{"formula": "dicopper trioxide", "sg": "#43", "case": "F_O, position 8a, x/a = 0, y/b = 0, z/c = 0.08", "xc": "HSE06", "remark": "further charges may be stable", "transition level above valence band (+1/0) [eV]": 0.67, "transition level below conduction band (+1/0) [eV]": 0.88}
{"formula": "HgZn2Te3", "sg": "Cc", "case": "Fe on Zn's site, site 4a at 0.0 0.42 0.0", "xc": "r2SCAN+rVV10 with HSE06 band edges", "remark": "further charges may be stable", "transition level above valence band (+1/0) [eV]": 0.31, "transition level below conduction band (+1/0) [eV]": 1.13, "transition level above valence band (0/-1) [eV]": 1.26, "transition level below conduction band (0/-1) [eV]": 0.17}
{"formula": "ZnSnAsP", "sg": "#24", "case": "Al_Zn", "xc": "HSE06", "transition level above valence band (+1/0) [eV]": 1.14, "transition level below conduction band (+1/0) [eV]": 0.00}
{"formula": "Rb3Pr3P4S16", "sg": "#2", "case": "V_Rb, Wyckoff 2i, at 0.11 0.19 0.25 in direct coordinates", "xc": "r2SCAN+rVV10 with HSE06 band edges", "remark": "further charges may be stable; 4f levels left out", "transition level above valence band (0/-1) [eV]": 0.84, "transition level below conduction band (0/-1) [eV]": 2.43}
{"formula": "Ba2B4Se13", "sg": "P21/c", "case": "interstitial H", "xc": "r2SCAN with HSE06 band edges", "remark": "further charges may be stable", "transition level above valence band (+1/-1) [eV]": 0.82, "transition level below conduction band (+1/-1) [eV]": 1.42}
{"formula": "La2Cu2O2TeS", "sg": "P4mm", "case": "Te vacancy", "xc": "r2SCAN with HSE06 band edges", "transition level above valence band (+2/0) [eV]": 0.43, "transition level below conduction band (+2/0) [eV]": 1.87}
{"formula": "CsTbZnSe3", "sg": "Cmcm", "case": "Ba on Cs's site", "xc": "HSE06", "remark": "4f levels left out", "transition level above valence band (+1/-1) [eV]": 2.77, "transition level below conduction band (+1/-1) [eV]": 0.22}
{"formula": "HgP2", "sg": "Pna21", "case": "Se on P's site, site 4a at 0.01 0.73 0.15", "xc": "r2SCAN with HSE06 band edges", "transition level above valence band (+1/-1) [eV]": 1.41, "transition level below conduction band (+1/-1) [eV]": 0.51}